DFT results

HISS predicts that Ag2CrO2 (P-3m1) has a maximum site-projected spin moment of 2.591 μ_B.
PBEsol+SOC gives gadolinium ditelluride (P4/nmm) a maximum site-projected spin moment of 6.684 μ_B and a magnitude of the largest atomic orbital magnetic moment of 0.151 μ_B.
DFT-PBEsol gives Cr4CoIr3C2 (Cm) (remark: doubtful) a maximum site-projected spin moment of 0.412 μ_B.
DFT-PBEsol gives YFeF6 (C2/m) a maximum site-projected spin moment of 4.042 μ_B.
PBEsol+SOC gives Ca2MnSnSe4 (P2/m) a maximum site-projected spin moment of 4.359 μ_B and a magnitude of the largest atomic orbital magnetic moment of 0.013 μ_B.
AM05 gives the neutral oxygen vacancy (4-fold site) in CsFeMo2O8 (P-3) (36-atom host supercell) (remark: not the ground state) a maximum site-projected spin moment of 3.863 μ_B.
vdW-DF2 gives a (001) slab of BaAgCrTe3 (P21/m) (9.5 Å thick film) a maximum site-projected spin moment of 3.086 μ_B.
DFT-HSE06 predicts that Ti2V2GaS8 (Imm2) has a maximum site-projected spin moment of 2.006 μ_B.
MS-PBEl predicts that lithium titanium pyrophosphate (P21) has a maximum site-projected spin moment of 0.915 μ_B.
N12 gives the (110) surface of M-type GdTaO4 (C2/c) (14.4 Å film) a maximum site-projected spin moment of 6.751 μ_B.
DFT-PBEsol predicts that RbNaIrF6 (P312) has a maximum site-projected spin moment of 0.558 μ_B.
DFT-PBEsol gives a (101) slab of ReCr2O6 (P42/mnm) (8.0 Å thick film) a maximum site-projected spin moment of 2.314 μ_B.
DFT-HSE06 predicts that the neutral niobium vacancy in NbIrCo4 (F-43m) (24-atom host supercell) has a maximum site-projected spin moment of 2.171 μ_B.
SOGGA11 predicts that rubidium copper trichloride (C2/c) has a maximum site-projected spin moment of 0.543 μ_B.
HISS predicts that a (100) slab of Sr2CoTcO6 (I4/m) (8.2 Å thick film) (remark: not the ground state) has a maximum site-projected spin moment of 2.967 μ_B.
DFT-r2SCAN gives a (010)-oriented film of lead disulfide (roughly 10 Å in thickness, outermost Pb sites occupied by Mn) a maximum site-projected spin moment of 4.488 μ_B.